Simulation summary

Within r2SCAN meta-GGA, a neutral N interstitial in rock-salt HfC (Fm-3m) (54-atom cell) is found to have a density of states within about 0.4 eV of the Fermi level of 0.153 states/eV per atom.

A Sn substitutional on Nb (next to 1 C and 5 N) in Ti5Nb3C2N6 (Pm) (1 out of 6) was studied in DFT (PBEsol), where its density of states within about 0.4 eV of the Fermi level equals 0.417 states/eV per atom.

Within DFT (PBEsol), neutral antisite Ni on the Fe sublattice (next to 3 Co, 4 Fe, 3 Ni and 2 Pd) in Fe6Co2PdNi3 (P2/m) (24-atom host supercell) is found to have a density of states within about 0.4 eV of the Fermi level of 0.970 states/eV per atom, a net spin moment of the cell of 39.98 μB and a largest spin moment on one atom of 2.703 μB.

Within MS-PBEl, ZrW2Cr3N6 (P312) is found to have a density of states within about 0.4 eV of the Fermi level of 0.382 states/eV per atom, a spin polarisation near the Fermi level of 28.19 % and a largest spin moment on one atom of 2.481 μB.

Within HSE06 hybrid DFT, a neutral vacant Si site (site 2 of 5) in SnSi5C4Ge2 (Pm) (24-atom host supercell) (remark: doubtful) is found to have a density of states within about 0.4 eV of the Fermi level of 0.096 states/eV per atom.

SrCu3O4 (P4/mmm) was studied in DFT (PBEsol), where its density of states within about 0.4 eV of the Fermi level equals 0.319 states/eV per atom, its spin polarisation near the Fermi level equals 17.51 % and its largest spin moment on one atom equals 0.405 μB.

Within r2SCAN meta-GGA, Sr8AuN4 (R-3m) is found to have a density of states within about 0.4 eV of the Fermi level of 0.232 states/eV per atom.

Within DFT (PBEsol), MnMo11Ru4C8N8 (P3m1) is found to have a density of states within about 0.4 eV of the Fermi level of 0.545 states/eV per atom.

Within r2SCAN meta-GGA, Sc8Cd3Ag (C2/m) is found to have a density of states within about 0.4 eV of the Fermi level of 1.295 states/eV per atom and an energy of mixing from Sc2Cd and Sc2Ag in the I4/mmm structure of 12.13 meV/atom.

A N substitutional on O (next to 1 Hf and 2 Nb) in HfNb2VO8 (Cmmm) (1 out of 16) was studied in r2SCAN+rVV10, where its density of states within about 0.4 eV of the Fermi level equals 0.216 states/eV per atom, its spin polarisation near the Fermi level equals 77.91 %, its net spin moment of the cell equals 4.992 μB and its largest spin moment on one atom equals 1.846 μB.

Within DFT (PBEsol), neutral antisite Sc on the Pt sublattice in Sc3PtC (Imma) (30-atom host supercell) is found to have a density of states within about 0.4 eV of the Fermi level of 0.860 states/eV per atom.

Within HSE06 hybrid DFT, a neutral As-on-Al antisite (next to 6 As) in Al2PAs (R-3m) (32-atom cell) is found to have a density of states within about 0.4 eV of the Fermi level of 0.224 states/eV per atom.

Ti6AuAs2 (P31m) was studied in optB88-vdW, where its density of states within about 0.4 eV of the Fermi level equals 0.828 states/eV per atom.

HfSnS2Te2 (Cm) was studied in DFT (PBEsol), where its density of states within about 0.4 eV of the Fermi level equals 0.324 states/eV per atom.

A sheet of NbWS3Se was studied in rev-vdW-DF2, where its density of states within about 0.4 eV of the Fermi level equals 0.430 states/eV per atom.

Within SCAN+rVV10, a neutral vacant Ga site (6-fold site) in Ni6ZnGa8 (R-3) (30-atom host supercell) is found to have a density of states within about 0.4 eV of the Fermi level of 0.404 states/eV per atom.

Within r2SCAN+SOC, a neutral vacant Nb site in a sheet of TaNbAgS4 (28-atom host supercell) is found to have a density of states within about 0.4 eV of the Fermi level of 0.435 states/eV per atom.

YTi2Co2 (I4/mmm) was studied in r2SCAN+rVV10, where its density of states within about 0.4 eV of the Fermi level equals 0.777 states/eV per atom.

A Rh substitutional on Co in Sc2CoGa (P4/mmm) (1 out of 8) was studied in DFT (PBEsol), where its density of states within about 0.4 eV of the Fermi level equals 0.555 states/eV per atom, its spin polarisation near the Fermi level equals 5.91 %, its net spin moment of the cell equals 3.914 μB and its largest spin moment on one atom equals 0.760 μB.

A Nb substitutional on Hf in HfZr2Ru3 (P4/mmm) (1 out of 4) was studied in r2SCAN meta-GGA, where its density of states within about 0.4 eV of the Fermi level equals 0.392 states/eV per atom.

Within DFT (PBEsol), Sc3InN2 (P63/mmc) is found to have a density of states within about 0.4 eV of the Fermi level of 0.353 states/eV per atom, a shear modulus (Hill average) of 92.20 GPa, a Young's modulus (Hill average) of 223.5 GPa, an elastic constant C11 of 273.6 GPa, an elastic constant C12 of 75.60 GPa and an elastic constant C13 of 54.06 GPa.

Within r2SCAN meta-GGA, a neutral interstitial H atom in NbSi (P213) (32-atom host supercell) is found to have a density of states within about 0.4 eV of the Fermi level of 0.406 states/eV per atom.

Within OFR2, MgIn2Y3Zn3 (Amm2) is found to have a density of states within about 0.4 eV of the Fermi level of 0.506 states/eV per atom.

Zr substituting for Ta in Ta4Mo5 (I4/mmm) (1 in 12) was studied in HISS, where its density of states within about 0.4 eV of the Fermi level equals 0.566 states/eV per atom.